DFT results

Q: What does r2SCAN give for Na3TbTl4 [Im-3m]?
A: The formation energy is -0.27 eV/atom.

Q: What does r2SCAN give for monoclinic HfMg₂Li₂Se₅ [C2/m, no. 12]?
A: The volume is 20.4 Å³/atom.

Q: What does r2SCAN give for monoclinic SbAsOS₂ [P2₁/c, no. 14]?
A: The mean hole mass within the layers is 0.77 mₑ.

Task: estimate the r2SCAN result for hexagonal MgCsF₃ [P6₃/mmc, no. 194].
Answer: density 4.01 g/cm³, energy above competing phases 24 meV/atom and cohesive energy 4.49 eV/atom

Q: What does r²SCAN, for the best-conducting or the mean polarisation give for orthorhombic Cu₄Li₁₃Cl₉ [Cmmm, no. 65] (wavelength: 729, thickness: 10)?
A: The energy of the lowest plasmon for the best-conducting or the mean polarisation is 2.27 eV.

Task: estimate the HSE06 result for Te7O12F4 [P1].
Answer: calculated band gap 4.40 eV

Q: What does r2SCAN give for monoclinic PbSi₅O₁₂ [C2/m, no. 12]?
A: The magnetic moment is 0.00 μB/atom.

Task: estimate the DD-r²SCANH result for monoclinic TiCa₂O₄ [P2₁/c, no. 14].
Answer: calculated band gap 4.63 eV

Task: estimate the r²SCAN+rVV10 result for monoclinic TaNaOCl₄ [C2, no. 5].
Answer: lowest optical vibration 32 cm⁻¹ and highest vibration at Γ, with the longitudinal shift 794 cm⁻¹

Q: What does r2SCAN give for orthorhombic TlMg₂ [Pnma, no. 62]?
A: The share of sunlight that a flat surface absorbs is 21 %, the plasmonic quality −ε1/ε2 at 250 nm is 3.81, the reflectance at 250 nm is 83 %, the transmittance of daylight through a film 10 nm thick is 14 % and the contrast of the reflectance between polarisations at 250 nm is 3 points.

Task: estimate the r2SCAN result for HoCuSnCl6 [R3].
Answer: largest coupling of a longitudinal thickness vibration 19.9 %, largest longitudinal piezoelectric strain coefficient 45.3 pC/N, largest longitudinal piezoelectric stress coefficient 0.79 C/m², largest transverse coefficient e31,f of a clamped film 0.28 C/m², largest longitudinal piezoelectric voltage coefficient 304.1 mV m/N and largest harvesting figure e31,f²/ε 0.6 GPa

Task: estimate the r2SCAN result for KW4O8 [I4/m].
Answer: formation energy -2.00 eV/atom

Task: estimate the Slack's formula on r²SCAN's elastic constants result for CuRhO2 [P63/mmc].
Answer: lattice thermal conductivity at 300 K by Slack's formula 2.7 W/(m K)

Q: What does HSE06 give for tetragonal Bi₂YO₄Br [P4/mmm, no. 123]?
A: The calculated least direct gap is 2.76 eV.

Q: What does r²SCAN+rVV10 give for BiAsTeSe2 [R3m]?
A: The calculated least direct gap is 0.84 eV.

Task: estimate the r²SCAN+rVV10 result for trigonal MgSr₂H₆ [P3̄m1, no. 164].
Answer: density 3.18 g/cm³, energy above competing phases -1 meV/atom and cohesive energy 2.76 eV/atom

Q: What does r²SCAN, of the electrons alone, at long wavelengths give for Ca2PdTiO6 [P21/c]?
A: The refractive index is 2.965 and the birefringence is 0.258.

Task: estimate the r²SCAN+rVV10 result for trigonal ThMgN₂ [P3m1, no. 156].
Answer: electron effective mass 1.11 m_e

Q: What does r²SCAN+rVV10 give for orthorhombic SbSBr [Pnma, no. 62]?
A: The electron effective mass is 0.48 m_e.

Q: What does r²SCAN+D4 give for orthorhombic Zn₃Te₂I₂ [Pmn2₁, no. 31]?
A: The formation energy is -0.55 eV/atom.

Task: estimate the Boltzmann equation in r²SCAN result for elpasolite (AlNaK₂F₆).
Answer: mean lattice thermal conductivity in r2SCAN at 300 K 1.87 W/(m K)

Task: estimate the r2SCAN result for scheelite-type PbWO4 [I41/a].
Answer: density-of-states mass of the electrons 4.54 mₑ, electron mass in the lightest direction 0.78 mₑ, electron mass in the heaviest direction 17.21 mₑ, electrons' distance to the next band at their edge 0.58 eV, density-of-states mass of the holes 4.87 mₑ and hole mass in the lightest direction 1.31 mₑ

Task: estimate the r²SCAN, from the optical spectrum result for LiSn [P4/mmm].
Answer: plasma energy of the free electrons 8.77 eV

Q: What does r2SCAN give for Dion–Jacobson Nb₃Sr₂KO₁₀?
A: The strength of the strongest infrared line is 2830 km/mol per formula unit, the strength per volume of all the infrared lines is 100.70 km/mol per Å³, the share of the strongest infrared line in the strength of all is 12 % and the highest vibration at Γ, without the longitudinal shift is 945 cm⁻¹.

Task: estimate the r2SCAN result for rhombohedral WHfLi₂O₆ [R3, no. 146].
Answer: volume 10.6 Å³/atom

Q: What does PBEsol give for trigonal AgPd₂H [P3̄m1, no. 164]?
A: The formation energy is -0.13 eV/atom.

Q: What does r2SCAN give for Rh2AgSn [Fm-3m]?
A: The formation energy is -0.25 eV/atom.

Task: estimate the rev-vdW-DF2 result for triclinic SnHg₃F₆ [P1̄, no. 2].
Answer: density 6.97 g/cm³ and energy above competing phases 0 meV/atom

Task: estimate the r²SCAN+rVV10 result for tetragonal Cu₂NaP₂ [I4/mmm, no. 139].
Answer: volume 14.7 Å³/atom

Q: What does r2SCAN give for BaIn2Al2 [I4/mmm]?
A: The resistivity at 300 K is 16.8 μΩ cm.

Q: What does r2SCAN give for orthorhombic InCdLiO₃ [Imm2, no. 44]?
A: The electronic permittivity is 4.48, the lowest optical vibration is 106 cm⁻¹, the highest vibration at Γ, with the longitudinal shift is 604 cm⁻¹ and the frequency of Li in step with its own copies is 302 cm⁻¹.

Q: What does r2SCAN give for tetragonal Na₁₃C₄F₁₂ [P4/mmm, no. 123]?
A: The magnetic moment is 0.00 μB/atom.